DFT results

1. F-covered monoclinic ZrO2(-111), 18.0 F atoms/nm², reaction Zr(CF3COO)3* + F* → Zr vacancy + ZrF(CF3COO)3(g) at a top Zr atom (originally bonded to 6 F; already out on the surface, 6.4 Å from its lattice site), in a rebuilt form of the surface, 1.33 nm² cell: r²SCAN+rVV10 (remark: not checked against measurements; includes a rearrangement of the surface; the surface has many rebuilt forms, and lower ones may exist; the surface is metastable, as it has a lower form) etch product desorption energy 4.04 eV
2. six-coordinate site of α-AlF3(01-12), reaction Al(acac)* + 2 F* → Al vacancy + AlF2(acac)(g) at a top Al atom (originally bonded to 6 F), 1.92 nm² cell: RPBE//r²SCAN+rVV10 (remark: not checked against measurements) etch product desorption energy 2.67 eV
3. (001) SnF4 surface, reaction Sn(PEt3)2* + 4 F* → Sn vacancy + SnF4(PEt3)2(g) at a top Sn atom (originally bonded to 6 F), 1.65 nm² cell: RPBE//r²SCAN+rVV10 (remark: not checked against measurements; a state may be metastable) etch product desorption energy 0.39 eV
4. clean (0001) facet of α-Al2O3, reaction AlCl3(CH3CN)2* + 3 H* (on O) → Al vacancy holding 3 H + AlCl3(CH3CN)2(g) at a top Al atom (originally bonded to 3 O), 1.37 nm² cell: r²SCAN+rVV10 (remark: not checked against measurements; a state may be metastable; crowded by its periodic images) etch product desorption energy 3.17 eV
5. fluorinated anatase TiO2(101) with an F coverage of 10.3 nm⁻², reaction Ti(HCOO)2* + 2 F* → Ti vacancy + TiF2(HCOO)2(g) at a top Ti atom (originally bonded to 4 O and 2 F), 1.16 nm² cell: RPBE//r²SCAN+rVV10 (remark: not checked against measurements) etch product desorption energy 0.76 eV
6. delta-ZnCl2 (100), reaction ZnI2* → Zn vacancy + ZnI2(g) at a top Zn atom (originally bonded to 4 Cl), 1.82 nm² cell: rev-vdW-DF2//r²SCAN+rVV10 (remark: not checked against measurements) etch product desorption energy 2.15 eV
7. (110) CuCl surface, reaction Cu(CNCH3)2* + Cl* → Cu vacancy + CuCl(CNCH3)2(g) at a top Cu atom (originally bonded to 3 Cl), 1.60 nm² cell: RPBE//r²SCAN+rVV10 (remark: not checked against measurements; the whole slab distorted, so it may not be the real surface) etch product desorption energy 0.27 eV
8. GaF3(01-12) with one added GaF3 unit, reaction Ga(HCOO)3* → Ga(HCOO)3(g) at the added Ga atom (originally bonded to 6 F), 2.01 nm² cell: rev-vdW-DF2//r²SCAN+rVV10 (remark: not checked against measurements; a state is an ion pair, not a neutral adsorbed molecule; a state may be metastable) etch product desorption energy 2.82 eV
9. HfF4(100), reaction Hf(SCH3)4* → Hf vacancy + Hf(SCH3)4(g) at a top Hf atom (originally bonded to 6 F), 1.52 nm² cell: ωB97M-V//r²SCAN+rVV10 (remark: not checked against measurements; a state may be metastable) etch product desorption energy 3.98 eV
10. (111) CaF2 surface, reaction CaI2* → Ca vacancy + CaI2(g) at a top Ca atom (originally bonded to 7 F), 1.52 nm² cell: ωB97M-V//r²SCAN+rVV10 (remark: not checked against measurements; a state may be metastable) etch product desorption energy 6.21 eV
11. fluorinated bixbyite Y2O3(111), with 3.1 F per nm², reaction Y(OCH3)* + 2 F* → Y vacancy + YF2(OCH3)(g) at a top Y atom (originally bonded to 3 O and 3 F), 1.94 nm² cell: RPBE//r²SCAN+rVV10 (remark: not checked against measurements) etch product desorption energy 5.95 eV